r2SCAN with HSE06 band edges run on TiMg6O8 (Fm-3m), Nb-for-Ti substitution finished: N_unpaired (q = +1) = 0.00, N_unpaired (q = 0) = 1